According to the RPA on the spins' coupling (on r²SCAN+U's orbitals), NpBaO₄ [No. 57] (remark: too small to rank the orders) has an E_AFM − E_FM (RPA) of 2 meV per magnetic atom.